Computed values

According to PBEsol ΔSCF on r2SCAN+rVV10 geometries, a surface O atom (bonded to H and Si, and to Hf of the adsorbate; level with the adsorbate-free surface's top heavy atom) beside the adsorbed product of the step Hf-O-H* + Sn(NMe2)4 → Hf-O-Sn(NMe2)3* + HNMe2 (earlier: HfCl4 binds at O-H and loses Cl as HCl, then H2O replaces the grafted group's Cl with OH, releasing HCl (three times)) on α-cristobalite SiO2(101) with 4.9 single silanols per nm² (coverage 0.61 per nm²) (remark: its lab check passed, but had no case like this; the product may have lower forms) has an O 1s core-level binding energy (CLBE, from the surface's pre-adsorption vacuum level, aligned to one measured peak) of 539.32 eV and an O 1s chemical shift referenced to the substrate's own O 1s line of 1.37 eV.